Relaxed structures from a DFT study of CH3CHOH adsorbed on Ru(0001) precovered with 1.3 hfac per nm²

They can include metastable forms and reference structures, such as a clean host or a free molecule. Learned potentials proposed many of the starting structures, and made any amorphous part.

A slab (C12F12H7O5Ru100), relaxed in rev-vdW-DF2 with the first 50 atoms held:
136
Lattice="13.5531 0 0 -6.7765 11.7373 0 0 0 25" pbc="T T F"
Ru 0 1.565 6
Ru 2.711 1.565 6
Ru 5.421 1.565 6
Ru 8.132 1.565 6
Ru 10.842 1.565 6
Ru -1.355 3.912 6
Ru 1.355 3.912 6
Ru 4.066 3.912 6
Ru 6.777 3.912 6
Ru 9.487 3.912 6
Ru -2.711 6.26 6
Ru 0 6.26 6
Ru 2.711 6.26 6
Ru 5.421 6.26 6
Ru 8.132 6.26 6
Ru -4.066 8.607 6
Ru -1.355 8.607 6
Ru 1.355 8.607 6
Ru 4.066 8.607 6
Ru 6.776 8.607 6
Ru -5.421 10.955 6
Ru -2.711 10.955 6
Ru 0 10.955 6
Ru 2.711 10.955 6
Ru 5.421 10.955 6
Ru 1.355 0.782 8.138
Ru 4.066 0.782 8.138
Ru 6.777 0.782 8.138
Ru 9.487 0.782 8.138
Ru 12.198 0.782 8.138
Ru 0 3.13 8.138
Ru 2.711 3.13 8.138
Ru 5.421 3.13 8.138
Ru 8.132 3.13 8.138
Ru 10.843 3.13 8.138
Ru -1.355 5.477 8.138
Ru 1.355 5.477 8.138
Ru 4.066 5.477 8.138
Ru 6.777 5.477 8.138
Ru 9.487 5.477 8.138
Ru -2.711 7.825 8.138
Ru 0 7.825 8.138
Ru 2.711 7.825 8.138
Ru 5.421 7.825 8.138
Ru 8.132 7.825 8.138
Ru -4.066 10.172 8.138
Ru -1.355 10.172 8.138
Ru 1.355 10.172 8.138
Ru 4.066 10.172 8.138
Ru 6.777 10.172 8.138
Ru 6.763 3.906 10.245
Ru -1.356 8.593 10.243
Ru 0.002 1.563 10.266
Ru 2.697 1.563 10.267
Ru 5.428 1.56 10.266
Ru 8.134 1.561 10.284
Ru 10.854 1.553 10.285
Ru -1.344 3.897 10.282
Ru 1.347 3.912 10.263
Ru 4.061 3.913 10.267
Ru 9.477 3.916 10.266
Ru -2.704 6.247 10.306
Ru 0.018 6.266 10.274
Ru 2.721 6.271 10.279
Ru 5.421 6.274 10.268
Ru 8.135 6.255 10.275
Ru -4.07 8.598 10.267
Ru 1.358 8.611 10.28
Ru 4.063 8.619 10.279
Ru 6.785 8.611 10.285
Ru -5.413 10.949 10.282
Ru 2.716 10.949 10.292
Ru -2.709 10.96 10.257
Ru 0 10.95 10.281
Ru 5.424 10.956 10.287
Ru 9.492 0.76 12.334
Ru 12.204 0.784 12.327
Ru 10.807 3.146 12.324
Ru 2.724 3.18 12.313
Ru 5.375 3.174 12.31
Ru 1.406 5.511 12.323
Ru 4.068 5.484 12.328
Ru -2.662 7.836 12.308
Ru 0.017 7.836 12.327
Ru 2.719 7.835 12.341
Ru 5.394 7.848 12.332
Ru 1.386 10.154 12.343
Ru 4.082 10.187 12.347
Ru 6.772 10.159 12.341
Ru 1.4 0.788 12.355
Ru 6.725 0.781 12.357
Ru 4.065 0.871 12.434
Ru 8.093 3.102 12.39
Ru 0.003 3.172 12.406
Ru -1.281 5.478 12.357
Ru 6.723 5.47 12.382
Ru 9.523 5.5 12.421
Ru 8.157 7.795 12.363
Ru -1.334 10.149 12.368
Ru -4.057 10.155 12.387
O 5.476 0.538 14.115
O 2.622 0.575 14.12
O 10.037 4.14 14.106
O 8.616 6.593 14.098
C 7.482 5.82 14.341
C 8.796 3.547 14.353
C 7.599 4.368 14.446
C -1.426 10.914 14.356
C -4.046 10.959 14.385
C -0.312 3.732 14.458
O -1.077 5 14.479
C -2.751 10.313 14.467
H -2.014 4.779 14.731
H -0.969 2.957 14.887
H 1.557 4.748 14.923
F 9.75 1.439 15.028
H 6.766 3.886 14.962
H -2.764 9.341 14.966
F 0.873 10.691 15.034
F 7.184 10.674 14.974
F 6.161 7.703 15.058
H 1.536 2.999 15.287
C 0.93 3.919 15.299
C 8.915 2.457 15.412
C 6.578 6.449 15.399
C -0.419 10.422 15.391
C -5.076 10.501 15.411
F 5.466 5.708 15.623
F -0.506 9.085 15.593
F 7.728 1.907 15.724
F -4.939 9.201 15.736
H 0.662 4.15 16.346
F -4.971 11.228 16.548
F 9.452 2.964 16.553
F 7.231 6.569 16.579
F -0.617 11.027 16.586

A slab (C12F12H7O5Ru100), relaxed in rev-vdW-DF2 with the first 50 atoms held:
136
Lattice="13.5531 0 0 -6.7765 11.7373 0 0 0 25" pbc="T T F"
Ru 0 1.565 6
Ru 2.711 1.565 6
Ru 5.421 1.565 6
Ru 8.132 1.565 6
Ru 10.842 1.565 6
Ru -1.355 3.912 6
Ru 1.355 3.912 6
Ru 4.066 3.912 6
Ru 6.777 3.912 6
Ru 9.487 3.912 6
Ru -2.711 6.26 6
Ru 0 6.26 6
Ru 2.711 6.26 6
Ru 5.421 6.26 6
Ru 8.132 6.26 6
Ru -4.066 8.607 6
Ru -1.355 8.607 6
Ru 1.355 8.607 6
Ru 4.066 8.607 6
Ru 6.776 8.607 6
Ru -5.421 10.955 6
Ru -2.711 10.955 6
Ru 0 10.955 6
Ru 2.711 10.955 6
Ru 5.421 10.955 6
Ru 1.355 0.782 8.138
Ru 4.066 0.782 8.138
Ru 6.777 0.782 8.138
Ru 9.487 0.782 8.138
Ru 12.198 0.782 8.138
Ru 0 3.13 8.138
Ru 2.711 3.13 8.138
Ru 5.421 3.13 8.138
Ru 8.132 3.13 8.138
Ru 10.843 3.13 8.138
Ru -1.355 5.477 8.138
Ru 1.355 5.477 8.138
Ru 4.066 5.477 8.138
Ru 6.777 5.477 8.138
Ru 9.487 5.477 8.138
Ru -2.711 7.825 8.138
Ru 0 7.825 8.138
Ru 2.711 7.825 8.138
Ru 5.421 7.825 8.138
Ru 8.132 7.825 8.138
Ru -4.066 10.172 8.138
Ru -1.355 10.172 8.138
Ru 1.355 10.172 8.138
Ru 4.066 10.172 8.138
Ru 6.777 10.172 8.138
Ru 6.774 3.92 10.243
Ru -1.339 8.602 10.241
Ru -0.001 1.56 10.286
Ru 2.712 1.555 10.281
Ru 5.422 1.561 10.268
Ru 8.121 1.562 10.271
Ru 10.85 1.552 10.29
Ru -1.352 3.925 10.306
Ru 1.336 3.901 10.291
Ru 4.058 3.906 10.267
Ru 9.497 3.897 10.277
Ru -2.71 6.242 10.256
Ru 2.707 6.247 10.281
Ru -0.007 6.252 10.273
Ru 5.413 6.265 10.266
Ru 8.138 6.264 10.263
Ru -4.08 8.619 10.253
Ru 1.369 8.603 10.27
Ru 4.079 8.62 10.273
Ru 6.775 8.612 10.281
Ru -5.43 10.956 10.28
Ru -2.721 10.957 10.286
Ru -0.004 10.963 10.285
Ru 2.736 10.959 10.294
Ru 5.42 10.951 10.258
Ru 12.184 0.748 12.337
Ru 1.353 0.778 12.339
Ru -0.01 3.075 12.348
Ru 2.684 3.121 12.326
Ru 10.861 3.119 12.34
Ru 1.374 5.424 12.33
Ru 4.082 5.461 12.318
Ru 6.731 5.499 12.307
Ru 9.434 5.503 12.339
Ru 0.005 7.823 12.344
Ru 2.746 7.806 12.321
Ru 5.455 7.802 12.319
Ru -2.718 7.855 12.284
Ru -1.361 10.129 12.313
Ru -4.095 10.185 12.337
Ru 1.336 10.158 12.299
Ru 6.773 10.163 12.336
Ru 4.085 0.752 12.371
Ru 9.457 0.789 12.364
Ru 5.397 3.185 12.392
Ru 8.137 3.177 12.368
Ru 8.166 7.778 12.389
Ru 6.773 0.711 12.457
Ru -1.34 5.482 12.509
Ru 4.023 10.122 12.471
O 5.354 0.977 14.097
O 8.172 1.01 14.093
O 9.173 6.737 14.077
C 5.441 2.342 14.346
C 8.061 2.375 14.337
C -3.08 7.275 14.284
O -0.007 7.481 14.349
C 6.742 2.989 14.44
O 2.882 8.092 14.43
C -2.095 6.168 14.498
C -0.669 6.312 14.518
C 3.514 9.434 14.481
H 1.95 8.108 14.764
H 4.511 9.244 14.912
F 10.359 2.607 15.034
H 6.733 3.951 14.957
F 1.418 5.246 14.963
H -2.49 5.297 15.033
H 1.668 10.494 14.966
F 3.144 2.494 15.055
F -4.12 9.262 15.141
C 4.431 2.793 15.399
C 9.055 2.82 15.405
C 0.122 5.374 15.42
C -3.151 8.328 15.388
C 2.683 10.321 15.371
F -0.393 4.132 15.522
H 3.155 11.306 15.485
F 4.485 4.129 15.617
F -1.989 8.995 15.551
F 8.94 4.133 15.703
H 2.575 9.867 16.374
F 8.876 2.12 16.551
F 4.664 2.176 16.581
F -3.463 7.761 16.584
F 0.218 5.883 16.669

A slab (C12F12H7O5Ru100), relaxed in rev-vdW-DF2 with the first 50 atoms held:
136
Lattice="13.5531 0 0 -6.7765 11.7373 0 0 0 25" pbc="T T F"
Ru 0 1.565 6
Ru 2.711 1.565 6
Ru 5.421 1.565 6
Ru 8.132 1.565 6
Ru 10.842 1.565 6
Ru -1.355 3.912 6
Ru 1.355 3.912 6
Ru 4.066 3.912 6
Ru 6.777 3.912 6
Ru 9.487 3.912 6
Ru -2.711 6.26 6
Ru 0 6.26 6
Ru 2.711 6.26 6
Ru 5.421 6.26 6
Ru 8.132 6.26 6
Ru -4.066 8.607 6
Ru -1.355 8.607 6
Ru 1.355 8.607 6
Ru 4.066 8.607 6
Ru 6.776 8.607 6
Ru -5.421 10.955 6
Ru -2.711 10.955 6
Ru 0 10.955 6
Ru 2.711 10.955 6
Ru 5.421 10.955 6
Ru 1.355 0.782 8.138
Ru 4.066 0.782 8.138
Ru 6.777 0.782 8.138
Ru 9.487 0.782 8.138
Ru 12.198 0.782 8.138
Ru 0 3.13 8.138
Ru 2.711 3.13 8.138
Ru 5.421 3.13 8.138
Ru 8.132 3.13 8.138
Ru 10.843 3.13 8.138
Ru -1.355 5.477 8.138
Ru 1.355 5.477 8.138
Ru 4.066 5.477 8.138
Ru 6.777 5.477 8.138
Ru 9.487 5.477 8.138
Ru -2.711 7.825 8.138
Ru 0 7.825 8.138
Ru 2.711 7.825 8.138
Ru 5.421 7.825 8.138
Ru 8.132 7.825 8.138
Ru -4.066 10.172 8.138
Ru -1.355 10.172 8.138
Ru 1.355 10.172 8.138
Ru 4.066 10.172 8.138
Ru 6.777 10.172 8.138
Ru 6.774 3.92 10.243
Ru -1.338 8.601 10.241
Ru 0 1.561 10.286
Ru 2.713 1.555 10.281
Ru 5.422 1.561 10.268
Ru 8.121 1.562 10.271
Ru 10.85 1.552 10.289
Ru -1.352 3.925 10.306
Ru 1.337 3.901 10.291
Ru 4.058 3.906 10.267
Ru 9.497 3.897 10.277
Ru -2.71 6.242 10.257
Ru 2.707 6.247 10.282
Ru -0.006 6.252 10.273
Ru 5.413 6.265 10.266
Ru 8.138 6.264 10.263
Ru -4.08 8.619 10.253
Ru 1.37 8.603 10.27
Ru 4.078 8.62 10.273
Ru 6.775 8.612 10.281
Ru -5.429 10.956 10.28
Ru -2.721 10.957 10.286
Ru -0.004 10.963 10.284
Ru 2.735 10.959 10.292
Ru 5.42 10.952 10.259
Ru 12.185 0.749 12.336
Ru 1.354 0.778 12.339
Ru -0.009 3.075 12.348
Ru 2.685 3.121 12.326
Ru 10.862 3.118 12.34
Ru 1.374 5.425 12.33
Ru 4.083 5.461 12.319
Ru 6.732 5.498 12.307
Ru 9.434 5.503 12.339
Ru 0.006 7.823 12.345
Ru 2.745 7.808 12.323
Ru 5.454 7.801 12.319
Ru -2.718 7.855 12.285
Ru -1.36 10.129 12.313
Ru -4.095 10.186 12.337
Ru 1.336 10.157 12.297
Ru 6.775 10.164 12.335
Ru 4.086 0.753 12.371
Ru 9.457 0.787 12.363
Ru 5.398 3.186 12.391
Ru 8.137 3.176 12.371
Ru 8.166 7.778 12.389
Ru 6.775 0.71 12.458
Ru -1.341 5.482 12.509
Ru 4.027 10.123 12.467
O 5.356 0.977 14.096
O 8.176 1.004 14.094
O 9.171 6.735 14.077
C 5.445 2.343 14.345
C 8.066 2.369 14.339
C -3.082 7.274 14.284
O -0.011 7.483 14.348
C 6.748 2.986 14.441
O 2.886 8.109 14.434
C -2.096 6.167 14.497
C -0.671 6.314 14.518
C 3.554 9.433 14.482
H 1.957 8.15 14.772
H 4.555 9.209 14.887
F 10.365 2.6 15.036
H 6.741 3.948 14.958
H -2.491 5.296 15.032
F 1.418 5.25 14.961
H 1.755 10.538 15.034
F 3.15 2.495 15.057
F -4.124 9.258 15.143
C 4.437 2.795 15.399
C 9.06 2.813 15.407
C 0.122 5.376 15.419
C -3.154 8.326 15.389
C 2.776 10.336 15.404
F -0.391 4.134 15.521
H 3.277 11.308 15.506
F 4.491 4.131 15.615
F -1.993 8.995 15.552
F 8.946 4.126 15.706
H 2.694 9.879 16.408
F 8.881 2.113 16.553
F 4.672 2.18 16.581
F -3.465 7.758 16.585
F 0.219 5.884 16.668

A slab (C12F12H7O5Ru100), relaxed in rev-vdW-DF2 with the first 50 atoms held:
136
Lattice="13.5531 0 0 -6.7765 11.7373 0 0 0 25" pbc="T T F"
Ru 0 1.565 6
Ru 2.711 1.565 6
Ru 5.421 1.565 6
Ru 8.132 1.565 6
Ru 10.842 1.565 6
Ru -1.355 3.912 6
Ru 1.355 3.912 6
Ru 4.066 3.912 6
Ru 6.777 3.912 6
Ru 9.487 3.912 6
Ru -2.711 6.26 6
Ru 0 6.26 6
Ru 2.711 6.26 6
Ru 5.421 6.26 6
Ru 8.132 6.26 6
Ru -4.066 8.607 6
Ru -1.355 8.607 6
Ru 1.355 8.607 6
Ru 4.066 8.607 6
Ru 6.776 8.607 6
Ru -5.421 10.955 6
Ru -2.711 10.955 6
Ru 0 10.955 6
Ru 2.711 10.955 6
Ru 5.421 10.955 6
Ru 1.355 0.782 8.138
Ru 4.066 0.782 8.138
Ru 6.777 0.782 8.138
Ru 9.487 0.782 8.138
Ru 12.198 0.782 8.138
Ru 0 3.13 8.138
Ru 2.711 3.13 8.138
Ru 5.421 3.13 8.138
Ru 8.132 3.13 8.138
Ru 10.843 3.13 8.138
Ru -1.355 5.477 8.138
Ru 1.355 5.477 8.138
Ru 4.066 5.477 8.138
Ru 6.777 5.477 8.138
Ru 9.487 5.477 8.138
Ru -2.711 7.825 8.138
Ru 0 7.825 8.138
Ru 2.711 7.825 8.138
Ru 5.421 7.825 8.138
Ru 8.132 7.825 8.138
Ru -4.066 10.172 8.138
Ru -1.355 10.172 8.138
Ru 1.355 10.172 8.138
Ru 4.066 10.172 8.138
Ru 6.777 10.172 8.138
Ru 5.414 1.564 10.245
Ru 10.841 1.543 10.287
Ru 0 1.556 10.274
Ru 2.703 1.571 10.271
Ru 8.134 1.573 10.272
Ru -1.347 3.913 10.278
Ru 1.367 3.917 10.283
Ru 4.067 3.917 10.276
Ru 6.775 3.904 10.268
Ru 9.479 3.915 10.281
Ru -2.694 6.265 10.262
Ru -0.003 6.259 10.273
Ru 2.71 6.257 10.293
Ru 5.422 6.263 10.27
Ru 8.12 6.255 10.27
Ru -4.068 8.609 10.264
Ru -1.346 8.617 10.256
Ru 1.358 8.598 10.28
Ru 4.079 8.6 10.278
Ru 6.763 8.605 10.274
Ru -5.417 10.96 10.279
Ru -2.716 10.951 10.263
Ru 0.015 10.955 10.268
Ru 2.709 10.965 10.295
Ru 5.428 10.952 10.276
Ru 1.367 0.794 12.334
Ru 4.034 0.764 12.315
Ru 12.209 0.794 12.333
Ru 0.014 3.062 12.323
Ru 2.713 3.118 12.338
Ru 10.897 3.084 12.307
Ru 4.039 5.49 12.335
Ru 6.821 5.452 12.343
Ru 9.564 5.507 12.326
Ru 2.73 7.825 12.325
Ru 8.137 7.808 12.3
Ru 1.341 10.144 12.328
Ru -4.034 10.183 12.321
Ru -1.363 10.21 12.321
Ru 4.037 10.189 12.339
Ru 6.739 0.746 12.382
Ru 9.48 0.817 12.376
Ru 5.364 3.119 12.397
Ru 8.187 3.179 12.45
Ru -1.359 5.393 12.442
Ru 1.342 5.45 12.37
Ru -2.724 7.893 12.39
Ru 0.027 7.886 12.432
Ru 5.424 7.877 12.416
Ru 6.808 10.161 12.356
O 8.653 1.857 14.083
O 7.262 4.297 14.096
O 0.014 5.595 14.059
O -2.786 5.658 14.089
C 7.417 1.262 14.334
C 6.123 3.538 14.341
C -2.672 7.025 14.331
C 6.215 2.088 14.428
C -0.054 6.952 14.36
C -1.344 7.631 14.435
C 5.61 8.612 14.438
H 4.078 10.214 14.412
O 6.68 9.644 14.49
H 7.525 9.217 14.742
H 5.388 1.61 14.958
F 4.808 5.437 15.027
H -1.316 8.576 14.982
C 4.4 9.306 15.01
F 8.588 7.219 15.067
H 5.927 7.762 15.063
H 3.544 8.63 15.094
F 1.768 11.084 15.215
F 2.148 6.803 15.295
C 7.533 0.223 15.442
C 5.228 4.184 15.394
C -3.652 7.476 15.406
C 0.886 7.257 15.52
F 4.119 3.455 15.646
F -3.583 8.812 15.646
F -0.387 11.243 15.594
F 0.967 8.58 15.785
H 4.617 9.747 16.001
F 7.794 0.814 16.634
F 5.893 4.34 16.562
F 0.451 6.644 16.649
F -3.438 6.84 16.573
